compound; space group; system; method; remark; result
SrMg6AlIn; P4mm; -; optB88-vdW; -; density of states within about 0.4 eV of the Fermi level 0.421 states/eV per atom
WMo11; Immm; -; r2SCAN+SOC; -; density of states within about 0.4 eV of the Fermi level 0.581 states/eV per atom
HfPd5Al; P4/mmm; gold dopant on a palladium site (12-fold site), 1 in 20; HSE06; -; density of states within about 0.4 eV of the Fermi level 0.135 states/eV per atom
NbMo2CrC2; P3m1; tantalum dopant on a niobium site, 1 in 4; r2SCAN+SOC; doubtful: the average over energy may be far from the value at the Fermi level itself, and can even change the other way; density of states within about 0.4 eV of the Fermi level 0.553 states/eV per atom
TaTi3C4; Cmmm; neutral C interstitial, 32-atom cell; PBEsol; -; density of states within about 0.4 eV of the Fermi level 0.252 states/eV per atom
Sr4Mg3Al; P4/mmm; neutral aluminum self-interstitial, 32-atom cell; HSE06; -; density of states within about 0.4 eV of the Fermi level 0.624 states/eV per atom
Ca2La2Ir; P2/m; -; r2SCAN+SOC; -; density of states within about 0.4 eV of the Fermi level 0.882 states/eV per atom
Mn3Co5Ni2; P4mm; -; r2SCAN; not the ground state; "density of states within about 0.4 eV of the Fermi level 0.709 states/eV per atom; spin polarisation near the Fermi level -47.12 %; largest spin moment on one atom 3.528 μB"
Ni2Au3CuSn6; P-31m; -; r2SCAN+SOC; -; density of states within about 0.4 eV of the Fermi level 0.390 states/eV per atom
ScIr2As2; Fmmm; -; rev-vdW-DF2; -; density of states within about 0.4 eV of the Fermi level 0.599 states/eV per atom
Nb6VPd; I4/mmm; tungsten dopant on a vanadium site, 1 in 4; HSE06; -; density of states within about 0.4 eV of the Fermi level 0.741 states/eV per atom
Pt2CuAl; Pmmm; neutral missing copper atom, 32-atom cell; HSE06; -; density of states within about 0.4 eV of the Fermi level 0.217 states/eV per atom
Hf12Al3Sn; P4/mmm; -; r2SCAN; -; density of states within about 0.4 eV of the Fermi level 0.799 states/eV per atom
Al3B2N4P; Imm2; -; PBEsol; -; "density of states within about 0.4 eV of the Fermi level 0.087 states/eV per atom; energy of mixing from B5N4P and Al5N4P in the Imm2 structure 132.6 meV/atom"
Zr3Pd4P4; Immm; neutral missing phosphorus atom (8-fold site), 33-atom cell; PBEsol; -; density of states within about 0.4 eV of the Fermi level 0.435 states/eV per atom
V7Pd; I4/mmm; platinum dopant on a palladium site, 1 in 4; PBEsol; -; density of states within about 0.4 eV of the Fermi level 0.998 states/eV per atom